Simulation summary

Crystal  Symmetry  Functional  cv at 298 K [kJ/(kg K)]
defect chalcopyrite CdGa2S4  I-4  r2SCAN  0.412
C3H4KN7O  #4  r²SCAN+rVV10  0.915
MnSc2Se4  #12  r2SCAN  0.359
SrZnAsO  #164  r2SCAN  0.372
AgZnAlF6  P-31c  r2SCAN  0.589
KCr(C2O4)2·2H2O  C2/m  r²SCAN+U  0.888
MgZn2F6  #162  r2SCAN  0.708
ordered BaSe0.2S0.8  #71  r²SCAN+rVV10  0.269